Simulation summary

| crystal | space group | system | method | remark | result |
|---|---|---|---|---|---|
| monoclinic HfO2 | P21/c | Mg on Hf's site next to interstitial H, net spin 0 μB at charge +1 and 1 μB at charge 0 | hybrid DFT (HSE06) | one charge is never the lowest (negative U); one vibration describes it poorly; from an extrapolated curve; such barriers missed their lab check, and real ones can be far lower | ΔE_b for electron capture, q = +1 (classical, from potential energy curves along the configuration coordinate) 0.00 eV; Marcus barrier for electron capture in charge state +1 0.02 eV |
| alpha-quartz SiO2 | P3221 | P on Si's site next to a vacancy of Si, net spin 2 μB at charge +1 and 1 μB at charge 0 | DD-r²SCAN | one vibration describes it poorly; such barriers missed their lab check, and real ones can be far lower | ΔE_b for electron capture, q = +1 (classical, from potential energy curves along the configuration coordinate) 1.48 eV; Marcus barrier for electron capture in charge state +1 0.50 eV; hole capture barrier from Marcus theory (initial charge state 0) 0.01 eV |
| 4H-SiC | P6₃mc | defect pair of a Sc dopant on a Si site and a Sc dopant on a Si site (Sc_{Si}–Sc_{Si}), kk configuration on Si sites, total magnetic moment 0 μ_B for q = 0 and 1 μ_B for q = -1, metastable configuration for q = -1 | hybrid DFT (HSE06) | the spin is unsure; may be a broken-symmetry spin state; from an extrapolated curve; such barriers missed their lab check, and real ones can be far lower | classical h⁺ capture barrier (CCD curve crossing, q_initial = -1) 0.04 eV |
| anatase TiO₂ | - | N dopant on an O site (N_{O}), N↑ − N↓ equivalent to 0 μB at q = +7 and 1 μB at q = +6 | hybrid DFT (HSE06) | it has rearranged away from the named sites; the same atoms are lower as another defect; one charge is never the lowest (negative U); an unsure charge correction; one vibration describes it poorly; from an extrapolated curve; such barriers missed their lab check, and real ones can be far lower | ΔE_b for electron capture, q = +7 (classical, from potential energy curves along the configuration coordinate) 0.00 eV; Marcus barrier for electron capture in charge state +7 0.00 eV |